Simulation summary

* bare (110) face of RuAl, surface Ru atom (bonded to 6 Al and 4 Ru, and to C of the adsorbate; 0.1 Å above the adsorbate-free surface's top heavy atom; one of 2 alike) beside reacted CF2 (split into CF (on Ru) and F (on Al)), adsorbed at an areal density of 1.00/nm²: r2SCAN ΔSCF on r2SCAN+rVV10 geometries (remark: its lab check passed, but had no case like this; its calibration, in a metal, may not carry over; other products may be lower) Ru 3d5/2 core-level binding energy relative to E_F (calibrated against one experimental peak) 279.13 eV
* gas-phase reaction GeH3(nPr) → GeH2 + C3H8: CCSD(T)//PBE0-D3(BJ) (remark: the same calculation in ωB97M-V missed its lab check) one-step activation enthalpy at 298 K 240.0 kJ mol⁻¹
* SiH2(NEt2)2 adsorbed on TiN(111), with a full layer of O in the places of the next N, coverage 0.68 per nm², intact: rev-vdW-DF2 (remark: not checked against measurements; an idealized termination; at best metastable, as a reacted form is lower in r2SCAN+rVV10; a bond of the surface opens) ΔE_ads (negative means binding) -1.18 eV
* CH3* → CH2* + H* on CH3-precovered Ru(0001) (6.9 CH3/nm²), A = 1.02 nm²: harmonic transition-state theory on RPBE//rev-vdW-DF2 log10 of the rate constant of the forward reaction in s⁻¹ at 200 °C 6.6, log10 of the rate constant of the forward reaction in s⁻¹ at 300 °C 7.7, log10 of the rate constant of the forward reaction in s⁻¹ at 400 °C 8.5, log10 of the reverse rate constant in s⁻¹ at 300 °C, per site at unit coverages 10.9
* pair of neutral Sc and I atoms in vacuum, head-on impact, CM-frame energies, lowest electronic state obtained: scalar-relativistic r2SCAN (remark: not checked against measurements) minimum approach distance at an energy of 1 eV 1.987 angstrom, minimum approach distance at an energy of 3 eV 1.903 angstrom, minimum approach distance at an energy of 10 eV 1.723 angstrom, minimum approach distance at an energy of 30 eV 1.474 angstrom, minimum approach distance at an energy of 100 eV 1.156 angstrom, minimum approach distance at an energy of 300 eV 0.871 angstrom
* a-SiO2 with an OH site density of 4.1 sites/nm², (cyclopentadienyl)tris(dimethylamido)hafnium adsorbed on a full inhibitor layer of (dimethylamino)trimethylsilane (bound by SiMe3(NMe2) + H* → SiC3H9* + C2H7N; 2.8 per nm²), less one molecule per cell,, surface cell area 1.45 nm², p = 10 Pa: transition-state theory on rev-vdW-DF2//r2SCAN+rVV10 (remark: not checked against measurements; one patch of a glass that a learned potential made; the slab has a lower form; with estimated vibrations) common logarithm of the fraction of sites occupied by the intact molecule at equilibrium at 250 °C, disregarding reactions -9.4
* CH3C(CH3)OH(ads) → CH3C(CH3)O(ads) + H(ads) on the Co(0001) surface: optB88-vdW//rev-vdW-DF2 (remark: the same calculation in rev-vdW-DF2 missed its lab check) activation energy from the adsorbed reactant 0.74 eV
* Σ = 33 (118) STGB (misorientation axis [1-10]) in bcc niobium: PBEsol (remark: not checked against measurements) separation energy 4.36 J/m²
* clean α-Al2O3(0001) slab, surface O atom (bonded to 2 Al, and to Si of the adsorbate; 0.3 Å above the adsorbate-free surface's top heavy atom) beside reacted SiH3(NEt2) (split into C4H12NSi (on Al and O) and H (on Al)), adsorbed at an areal density of 0.73/nm²: r2SCAN+rVV10 (remark: other products may be lower) min. O-Al bond distance 1.92 angstrom, largest bond length d(O–Al) 1.96 angstrom, bond length between surface O and adsorbate Si 1.69 angstrom
* pristine W(110), reaction SiH3(NSi2H6) → SiH2(NSi2H6)* + H* at a full inhibitor layer of aniline (bound by aniline → C6H6N* + ½ H2; 2.0 per nm²), supercell area of 1.48 nm²: optB88-vdW//r2SCAN+rVV10 (remark: not checked against measurements; other bonds change too) adsorbed-product state energy with respect to the isolated reactants -3.47 eV
* the gas-phase dissociative electron attachment e⁻ + SnH3(tBu) → SnH2(tBu) + H⁻: r2SCAN-D4//ωB97X-D3(BJ) (remark: not checked against measurements) thermochemical threshold at 0 K 2.39 eV
* free-standing (111) slab of polar orthorhombic (Pca21) Hf0.5Zr0.5O2 with 5 cation layers, polar axis c, Hf and Zr in alternate planes, in-plane lattice relaxed, with areas as cut, bare: r2SCAN+rVV10 (remark: the same calculation in HSE06 missed its lab check; the k-mesh can miss a band edge) ionization energy from the bulk VBM at the positive polar surface 6.23 eV, bulk-referenced IP on the negative side of the polarization 8.33 eV
* 4H-SiC [P63mc], interstitial Co, 4H polytype, charge +1, spin 1, about C3v symmetry, nucleus: C with 4 Si at 1.89 to 1.95 Å and 1 Co at 2.29 Å, 2.29 Å from the atom with the most spin, mean of 3 alike: PBEsol on HSE06 geometries ¹³C Fermi contact term a 19.7 MHz, axial component b of the carbon-13 hyperfine tensor (A∥ = a + 2b) 3.83 MHz, spin density integrated over the atom's Voronoi cell 0.060 electrons
* AlN [P63mc], cleavage on the (10-10) plane, wurtzite structure, cut between atomic planes 1.79 Å apart, with Al and N outermost on both sides: r2SCAN+rVV10 on r2SCAN geometries (remark: not checked against measurements) relaxed W_sep (1×1 cell, total for the two surfaces) 5.25 J/m², rigid W_sep (both faces together, unrelaxed) 6.37 J/m², σ_max of the rigid traction–separation curve (estimated at the r²SCAN peak position) 45.4 GPa
* the gas-phase dissociative electron attachment e⁻ + ZrCl(NMe2) → ZrCl⁻ + NMe2: r2SCAN-D4//ωB97X-D3(BJ) (remark: not checked against measurements; a ground state's spin is unsure) thermochemical threshold at 0 K 2.93 eV
* Ru at the Cu/TiN coincidence phase boundary with (111) planes facing each other and Ti-terminated TiN, solute replacing the most open Cu atom, one per 0.66 nm², 4:3 surface-cell coincidence, 30° rotation, strain on TiN -2.4% and -2.4%: r²SCAN (remark: not checked against measurements; an idealized interface, with no sites tried inside the TiN) segregation energy relative to a substitutional site in bulk Cu (negative = favorable segregation) -1.01 eV
* pair of neutral F and S atoms in vacuum, lowest electronic state found, interaction energy divided by the bare nuclear Coulomb repulsion: scalar-relativistic r2SCAN (remark: not checked against measurements) screening function χ at an internuclear separation of 0.8 Å 0.0276, screening function χ at an internuclear separation of 0.9 Å 0.0163, screening function χ at an internuclear separation of 1 Å 0.00898, screening function χ at an internuclear separation of 1.1 Å 0.00424, screening function χ at an internuclear separation of 1.2 Å 0.00119, screening function χ at an internuclear separation of 1.3 Å -0.000733
* gas-phase reaction SeH(NiPr2) → SeH(NHiPr) + propene: CCSD(T)//PBE0-D3(BJ) (remark: not checked against measurements) enthalpy of reaction at 298 K 66.3 kJ mol⁻¹
* the gas-phase reaction CH3N(CH3)CH2CH2NCH2 → CH3N(CH3)CHCH2 + CH2NH: ωB97M(2)//PBE0-D3(BJ) (remark: not checked against measurements) enthalpy of reaction at 298 K 57.9 kJ mol⁻¹
* pre-reaction complex in the gas-phase reaction of MoOCl4 with cyclo[OSiH2OSiH2OSiH2OSiH2] to give MoO(OSiH2OSiH2OSiH2OSiH2Cl)Cl3, singlet; second reactant: a molecular model of a siloxane ring of four Si; surface modeled: silica: ωB97M-V//ωB97X-D3(BJ) (remark: not checked against measurements) H_rel (298 K, separated reactants as zero) -40.7 kJ mol⁻¹
* [Zr(C2O4)(H2O)6]2+ in water, dodecahedral, singlet, ligand bound by 2 carboxyl O; ligand, in any protonation state: oxalate: ωB97M-V/SMD//B3LYP-D4 with no outer waters HOMO eigenvalue -10.387 eV, LUMO eigenvalue (state may have diffuse character) 0.025 eV, implicit-solvent free energy of solvation -1147.2 kJ mol⁻¹, total dipole moment (COM origin) 30.81 D
* gaseous TaF4Cl, name: chlorotetrafluorotantalum: r2SCAN-D4//ωB97X-D3(BJ) (remark: not checked against measurements) vertical IE 12.66 eV, adiabatic IE 11.31 eV, vertical electron affinity 0.68 eV, electron affinity (adiabatic) 1.21 eV, VDE (anion) 1.89 eV
* N-doped tetragonal (P42/nmc) Hf0.5Zr0.5O2 with N on 9.38% of anion sites and charge-compensating O vacancies on 4.69% of O sites, unstressed, disorder represented by a single Hf16Zr16O55N6 quasirandom cell: HSE06 on r2SCAN+rVV10 geometries (remark: not checked against measurements; a more distorted form of the stress-free polar phase is lower) highest occupied electronic level measured from that of the polar Pca2_1 structure, with energies lined up at the anions -0.10 eV, CBO with respect to the polar Pca21 phase, aligned at the anions 0.36 eV
* interstitial B segregated to the (103)[010] STGB of C11b-structured WSi2, most stable interstitial site, solute coverage of 1 atom per 1.00 nm²: r²SCAN (remark: not checked against measurements) solute segregation energy from a bulk interstitial position in WSi2 (negative for binding) -1.84 eV
* H elimination from cyclo[C(CHCH3)CHCHCHCH]* to give cyclo[C(CHCH2)CHCHCHCH]* + H* on the Si-terminated (011) face of IrSi (b < a < c): RPBE//rev-vdW-DF2 activation energy from the adsorbed reactant 1.24 eV, energy of the activated complex relative to the reactant in the gas phase 0.51 eV
* m-HfO2 (space group P21/c) with substitutional Sc at 6.25% of cation sites and F at 3.12% of anion sites, unstressed, disorder represented by a single Hf30Sc2O62F2 quasirandom cell: r²SCAN (remark: not checked against measurements) shortest lattice parameter of the pseudocubic cell 5.119 angstrom, intermediate-length cell edge in the pseudocubic setting 5.173 angstrom, longest edge of the pseudocubic cell 5.297 angstrom
* Al2O3/Al0.25Ga0.75N(0001) stack, N atom (bonded to 3 Ga at 1.97 to 2.02 Å and 1 Al at 2.04 Å; 2.6 Å from the defect's centre; 0.7 Å into the Al0.25Ga0.75N from the interface at the N face (000-1) of Al0.25Ga0.75N) at an O vacancy (charge +2; 1.1 Å into the amorphous Al2O3 from the interface at the N face (000-1) of Al0.25Ga0.75N) in a stack: HSE06 ΔSCF (remark: atoms' shifts narrowly missed their lab check; one small model of the interface; the glass has partly ordered; includes a wider rearrangement of the stack; not converged with the cell's size) E_B(N 1s, with defect) − E_B(N 1s, same atom without defect) 0.83 eV
* one niobium atom on a free-standing graphene sheet with a double-vacancy defect: r2SCAN+rVV10 (remark: this method missed its lab check) adsorption energy at the most stable site, relative to the isolated atom (positive = bound) 8.29 eV, transition-state energy for penetration relative to the free atom -6.02 eV, energy relative to bulk Nb at its deepest site -1.53 eV, relative energy of the pass-through transition state (zero: Nb atom in its bulk) 0.75 eV, energy change from an adatom on the pristine sheet to the most stable site -7.04 eV, saddle-point energy for permeation through the sheet, relative to an adatom on the pristine sheet -4.77 eV
* perovskite-type SrTiO3 in which tin replaces 7 of the titanium atoms in 8 formula units, constant-strain, single-domain values at 0 K for one stress-free quasirandom P-1 structure, pseudocubic axes ordered a ≤ b ≤ c: r2SCAN+rVV10 with PBEsol's Born charges and ε∞ (remark: this method missed its lab check; omits the quantum motion that keeps real SrTiO3 non-polar) lowest principal static dielectric constant 18.7, second-largest principal static dielectric constant 19.9, maximum principal static relative permittivity 23.0
* gaseous allyl⁺, singlet, cation of: allyl radical: ωB97X-D3(BJ) C-H bond distance 1.088 angstrom, d(C–C) 1.376 angstrom
* hydrogen-passivated Si0.5Ge0.5(100)-2×1 surface (one H on each dimer atom), Hf atom (bonded to 4 Cl and H) of intact adsorbed HfCl4, adsorbed at an areal density of 0.82/nm²: r2SCAN ΔSCF on r2SCAN+rVV10 geometries (remark: not checked against measurements; one random arrangement of the alloy; less sure, as electrons probably drifted into a level that the hole pulls down; less sure for a transition metal in a compound) Hf 4f7/2 CLS relative to Hf coordinated to 4 Cl in an isolated HfCl4 molecule -1.94 eV, Hf 4f7/2 final-state shift (screening part only) vs. Hf bonded to 4 Cl in HfCl4(g) -1.58 eV
* gas-phase electron-impact dissociative ionization SbBr2(NH2) + e⁻ → NH2⁺ + SbBr2 + 2e⁻: B2GP-PLYP-D3(BJ)//ωB97X-D3(BJ) (remark: not checked against measurements) thermochemical threshold at 0 K 13.84 eV